* a shorted capacitor of polar (Pca21) Hf0.5Zr0.5O2 (001) between N-ended NbN(111) electrodes, 8 cation planes thick, ordered alloy, rock-salt NbN strained to fit the film, abrupt single-domain model, polarization counted from cubic fluorite: TASK on r²SCAN+rVV10 geometries (remark: the same calculation in HSE06 missed its lab check; an electrode reconstructed) hole injection barrier at the electrode to which the polarization points 1.16 eV
* Si DB backed by three N atoms near the GaN(1-100)/Si3N4 interface, 5.0 Å into the amorphous Si3N4 from interface 2, total charge 0, reaction: Si• + H2 → Si-H + H: r²SCAN+rVV10 (remark: one path at one site in one model; an end point may not be fully relaxed; the bonds that change differ from those named; not checked against measurements) reaction energy from isolated reactants to isolated products 0.87 eV
* gaseous CF3CH2OCF2CHF2, name: 1,1,2,2-tetrafluoroethyl 2,2,2-trifluoroethyl ether: binary-encounter-Bethe (BEB) theory on G0W0 levels//ωB97X-D3(BJ) (remark: this method missed its lab check) σ_max (total electron-impact ionization) 16.5 Å²
* beta-SiC, substitutional nickel impurity at the silicon site, 3C polytype, charge +1, spin 1/2, about C3v symmetry, nucleus: Si with 4 C at 1.87 to 1.91 Å, 3.08 Å from the atom with the most spin, mean of 6 alike: HSE (remark: the isotropic part lacks core polarization) eigenvalue of A(²⁹Si) closest to zero -4.50 MHz, ²⁹Si principal hyperfine coupling constant (intermediate in magnitude) -4.97 MHz, largest-magnitude principal value of the ²⁹Si hyperfine tensor -5.65 MHz
* Co (P63/mmc), under a constant hydrostatic pressure of 8 GPa, in shear on (0001) along [1-100], other stresses relaxed, stress and strain counted from the hydrostatic state: r²SCAN τ_true at shear strain γ = 7.9% 4.40 GPa, τ_true at shear strain γ = 8.3% 4.44 GPa, τ_true at shear strain γ = 8.8% 4.40 GPa, τ_true at shear strain γ = 9.2% 4.24 GPa
* rutile-phase TiO2 containing 2 Al and 1 Mo in place of Ti atoms per 16 formula units, lowest arrangement found, stress-free, space group Cm: r²SCAN+rVV10 (remark: not checked against measurements) effective co-ordination number of aluminum 6, maximum displacement of aluminum atoms from their ideal sites 0.05 angstrom, average bond length at the Mo sites 1.903 angstrom, minimum Mo bond distance d_min 1.827 angstrom, effective co-ordination number of molybdenum 5.7, maximum displacement of molybdenum atoms from their ideal sites 0.09 angstrom
* α-Al2O3 (R-3c), Re on Al's site, net spin 0 μB at charge +4 and 1 μB at charge +3: HISS (remark: an unsure charge correction) generalized coordinate change ΔQ, charge states +4/+3 1.23 amu^½ Å, maximum atomic displacement between charge states +4 and +3 0.12 angstrom
* solid Cr(C7H8)(C7H5N) (C7H8 has SMILES Cc1ccccc1, C7H5N has SMILES N#Cc1ccccc1), molecular crystal, space group Pbca, 8 formula units per primitive cell: r²SCAN+rVV10//rev-vdW-DF2 (remark: the same calculation in rev-vdW-DF2 missed its lab check on differences between like compounds) electronic energy change on sublimation (no vibrational terms) 119.2 kJ mol⁻¹, latent heat of sublimation at 298 K 113.6 kJ mol⁻¹
* HI on Al/Cu-terminated η2-CuAl(001) (axis setting b < c < a): r²SCAN+rVV10//rev-vdW-DF2 (remark: the same calculation in rev-vdW-DF2 missed its lab check; some starts fell apart, so it may be short-lived) energy of adsorption (negative = exothermic) -0.38 eV
* initially bare Si(100), with buckled dimers (p(2×2)), after adding 10.2 Cl per nm², one impact of a neutral 25 eV Kr atom, incident along the normal, on a line that passes 1.55 Å from Cl 0.7 Å below the top and 1.81 Å from Cl 1.9 Å below the top, slab at 0 K, depths below the host's highest atom, negative above it: r²SCAN molecular dynamics (remark: one trajectory, not a mean) projectile kinetic energy Ek at time 47.2 fs 15.00 eV, projectile kinetic energy Ek at time 58.9 fs 10.81 eV, projectile kinetic energy Ek at time 126.6 fs 3.69 eV, projectile kinetic energy Ek at time 258.6 fs 1.17 eV, projectile kinetic energy Ek at time 393.6 fs 1.68 eV, projectile kinetic energy Ek at time 516.6 fs 2.07 eV
* W (Im-3m, #229), periodically ordered alloy containing 1 Bi_W per 16 W lattice sites, neutral W15Bi cell of symmetry Pm-3m, in tension along [100], other stresses relaxed: r²SCAN deformation energy ΔE at 15% strain in tension 227.3 meV per atom, deformation energy ΔE at 17.5% strain in tension 279.9 meV per atom, deformation energy ΔE at 20% strain in tension 329.0 meV per atom
* the reaction Hf(NH3)Cp2Cl* → Hf(NH2)Cp2Cl* + H* on Hf/N-terminated HfN(100): RPBE//rev-vdW-DF2 ETS − EIS, with the adsorbed reactant as initial state 0.83 eV
* bilayer of GaSe-type Ga2SSe (S-Ga-Ga-Se from the bottom) on H-MoTe2 in AbA CbbC stacking, sites lettered from the bottom, anions in capitals, strained to a common lattice: optB86b-vdW (remark: not checked against measurements) ΔV (top vacuum − bottom vacuum) 251.9 mV, interlayer shear mode of rigid layers 13.3 cm-1, rigid-layer breathing mode frequency 23.8 cm-1
* a single Au adatom on bare InP(110): transition-state theory on r²SCAN+rVV10 (remark: this method missed its lab check on barriers) per-path rate constant for hopping in the lowest-barrier direction at 25 °C 6.8e+08 s⁻¹, per-path rate constant for hopping in the lowest-barrier direction at 100 °C 3.1e+09 s⁻¹, per-path rate constant for hopping in the lowest-barrier direction at 250 °C 1.7e+10 s⁻¹, per-path rate constant for hopping in the lowest-barrier direction at 400 °C 4.5e+10 s⁻¹
* amorphous indium-gallium oxide (1:2 In:Ga), H atom (of a hydroxyl; nearest O at 1.000 and 1.59 Å; its O has Ga at 2.08 Å (which has 5 O), Ga at 2.13 Å (5 O), In at 2.20 Å (6 O)) at interstitial H (charge +1; as a hydroxyl; nearest metals In at 2.5 Å, In at 2.5 Å, In at 2.7 Å, Ga at 2.7 Å and Ga at 2.7 Å): LAK on r²SCAN geometries (remark: such values missed their lab check, which had only other elements; a learned potential made the glass) ²H QCC (C_Q) 0.185 MHz, asymmetry ηQ of the quadrupole coupling tensor 0.06
* CdS (F-43m, #216), in tension along [100], other stresses relaxed: r²SCAN d(Cd–S) of the most stretched bond at tensile strain ε = 12.5% 2.574 angstrom, d(Cd–S) of the most stretched bond at tensile strain ε = 15% 2.584 angstrom, d(Cd–S) of the most stretched bond at tensile strain ε = 17.5% 2.596 angstrom, d(Cd–S) of the most stretched bond at tensile strain ε = 20% 2.608 angstrom, d(Cd–S) of the most stretched bond at tensile strain ε = 22.5% 2.623 angstrom